Simulation summary

* cubic RuSi$_2$ in Fm$\bar{3}$m, on the lattice of CoSi2: PET-MAD-S 1.6 (machine-learned potential) c$_{11}$ 409.7 GPa, c$_{12}$ 364.0 GPa, c$_{44}$ -2.49 GPa
* trigonal Ag$_2$SnF$_6$ in P$\bar{3}$1m: PBE c$_{11}$ 53.52 GPa, c$_{12}$ 41.24 GPa, c$_{13}$ 46.02 GPa, c$_{33}$ 65.69 GPa, c$_{44}$ 5.24 GPa
* cubic Pt$_2$P in Fm$\bar{3}$m: r2SCAN (remark: doubtful: the cell is unstable against strain in DFT) c$_{11}$ 104.9 GPa, c$_{12}$ 262.1 GPa, c$_{44}$ 33.64 GPa
* body-centered cubic Ru: MACE-MPA-0 (machine-learned potential) (remark: doubtful: the cell is unstable against strain in DFT) c$_{11}$ 16.38 GPa, c$_{12}$ 347.1 GPa, c$_{44}$ 150.7 GPa
* tetragonal In$_2$NSb in P$\bar{4}$m2: vdW-DF-C09 c$_{11}$ 34.05 GPa, c$_{12}$ 94.96 GPa, c$_{13}$ 62.99 GPa, c$_{33}$ 68.80 GPa, c$_{44}$ 10.24 GPa
* rhombohedral TaNb$_2$VC$_3$ in R3m: MACE-MPA-0 (machine-learned potential) c$_{11}$ 478.4 GPa, c$_{12}$ 183.3 GPa, c$_{13}$ 176.5 GPa, c$_{33}$ 325.7 GPa, c$_{44}$ -16.86 GPa
* rhombohedral CuInC$_2$O$_6$ in R$\bar{3}$: SevenNet-l3i5 (machine-learned potential) c$_{11}$ 162.8 GPa, c$_{12}$ 108.7 GPa, c$_{13}$ 59.51 GPa, c$_{33}$ 101.1 GPa, c$_{44}$ -8.72 GPa
* tetragonal LiAlI$_4$ in P$\bar{4}$m2: PBE+D3(BJ) (remark: doubtful: the cell is unstable against strain in DFT) c$_{11}$ 22.78 GPa, c$_{12}$ 31.50 GPa, c$_{13}$ 23.52 GPa, c$_{33}$ 21.32 GPa, c$_{44}$ 7.70 GPa